| compound | functional | P-N internuclear distance to the outgoing ligand in the undissociated reactant [Å] | overall Wiberg-Mayer bond order between the leaving ligand and the rest of the complex | relaxed force constant of the bond that breaks [N/m] | QTAIM charge of the leaving ligand in the reactant [e] | unrelaxed electronic dissociation energy [kJ mol⁻¹] |
|---|---|---|---|---|---|---|
| gas-phase reaction P(NMe2) → P + NMe2 | PBE0-D3(BJ) | 1.648 | 1.40 | 506 | -0.61 | 288 |